First-principles data

Conduction electrons in zabuyelite (Li$_2$CO$_3$) (C2/c) was studied in HSE06 + SOC, where its highest power factor over relaxation time (300 K) equals 8.8 ×10¹⁰ W/(m K² s), its highest power factor over relaxation time (600 K) equals 20 ×10¹⁰ W/(m K² s) and its highest power factor over relaxation time (900 K) equals 32 ×10¹⁰ W/(m K² s).
Within r2SCAN, Mg$_4$RhPtSi$_2$ (P-6m2) is found to have a highest phonon energy of 51 meV.
Within HSE06, NiCrO(PO$_4$) (C2/c) is found to have an electronic permittivity of 3.66, a refractive index of 1.91, a birefringence of 0.081, a reflectance below the gap of 0.098 and an electronic polarisability of 9.59 Å³ per formula unit.
Y$_2$MnO$_4$(AsO$_4$) (I-4m2) was studied in r²SCAN+U and HSE06, where its strongest infrared line equals 771 cm-1, its strongest infrared line's intensity equals 3865 km/mol, its total infrared intensity equals 9700 km/mol and its highest polar longitudinal frequency equals 937 cm-1.